First-principles data

LDA run on Cd2SrF6 (No. 162) (remark: without LO-TO splitting) finished: ω_max(Γ) = 428 cm^-1
PET-OMat-S (machine-learned potential) run on MoV3O6 (No. 146) (remark: without LO-TO splitting) finished: ω_max(Γ) = 646 cm^-1
HSE06 run on GaInAg2SeTe3 (No. 1) (remark: without LO-TO splitting) finished: ω_max(Γ) = 222 cm^-1
r²SCAN run on LiCsH2 (No. 160) (remark: without LO-TO splitting) finished: ω_max(Γ) = 853 cm^-1
PBEsol run on Nb2MoCo (P4/mmm), +1.2% uniaxial strain along [001] (remark: without LO-TO splitting) finished: ω_max(Γ) = 239 cm^-1
r²SCAN run on CdBa2B2O6 (No. 12) (remark: without LO-TO splitting) finished: ω_max(Γ) = 1229 cm^-1
PBEsol run on Al10TaNb (No. 149) (remark: without LO-TO splitting) finished: ω_max(Γ) = 375 cm^-1
rVV10 run on LaF2Cl (R-3m) (remark: without LO-TO splitting) finished: ω_max(Γ) = 370 cm^-1
PET-OMat-S (machine-learned potential) run on Pt3Ir6ZrHf2 (No. 12) (remark: without LO-TO splitting) finished: ω_max(Γ) = 207 cm^-1
r²SCAN run on NiPd2Ta (No. 123), (001) in-plane biaxial strain of -3.6%, no out-of-plane cell relaxation (remark: without LO-TO splitting) finished: ω_max(Γ) = 271 cm^-1
LDA run on WZnSrBaO6 (No. 216) (remark: without LO-TO splitting) finished: ω_max(Γ) = 864 cm^-1
PBEsol run on CaB2C2 (Pnnm) (remark: without LO-TO splitting) finished: ω_max(Γ) = 1100 cm^-1
HSE06 run on CuPdPtHf (No. 119), biaxial ε_∥ = +0.8%, (001) plane (remark: without LO-TO splitting) finished: ω_max(Γ) = 177 cm^-1
PET-OMAD-S (machine-learned potential) run on MgCa4Te5 (No. 166) (remark: without LO-TO splitting) finished: ω_max(Γ) = 245 cm^-1
r²SCAN run on ZnLi2SiTe4 (No. 121) (remark: without LO-TO splitting) finished: ω_max(Γ) = 380 cm^-1
PBEsol run on Sc2S3 (No. 167), biaxial ε_∥ = -0.8%, (11-20) plane (remark: without LO-TO splitting) finished: ω_max(Γ) = 347 cm^-1
PET-MAD-S 1.6 (machine-learned potential) run on Ru2Al3 (I4/mmm), -4.5% biaxial strain in the (110) plane (remark: without LO-TO splitting) finished: ω_max(Γ) = 475 cm^-1
r²SCAN run on wurtzite MgTe (No. 186) (remark: without LO-TO splitting) finished: ω_max(Γ) = 265 cm^-1
PBEsol run on V5Ge (Cmmm), on the lattice of V5Sn (remark: without LO-TO splitting) finished: ω_max(Γ) = 272 cm^-1
PET-OMAD-S (machine-learned potential) run on IrTaSi (No. 216) (remark: without LO-TO splitting) finished: ω_max(Γ) = 278 cm^-1
r²SCAN run on Ti2Ba3S7 (No. 139), external pressure of 1 GPa (remark: without LO-TO splitting) finished: ω_max(Γ) = 335 cm^-1
PET-OMat-S (machine-learned potential) run on V3AgCu (I4mm) (remark: without LO-TO splitting) finished: ω_max(Γ) = 300 cm^-1
r²SCAN run on Si3Ge7 (R3m) (remark: without LO-TO splitting) finished: ω_max(Γ) = 476 cm^-1
PET-OMAD-S (machine-learned potential) run on NbTiAs (No. 129) (remark: without LO-TO splitting) finished: ω_max(Γ) = 293 cm^-1